Calculations on Cu₈Ru (I4/mmm) with DFT (LDA) (remark: doubtful: it includes the strain energy of another functional's geometry) yield a formation energy of 0.2 eV per atom.
With r2SCAN+rVV10, we obtain for PbSn₂GeSe₂Te₂ (Pm) ((001) plane strained biaxially by -1.6%) an energy relative to the unstrained cell of 3.778 meV/atom and a mean in-plane stress, positive in tension of -1.344 GPa.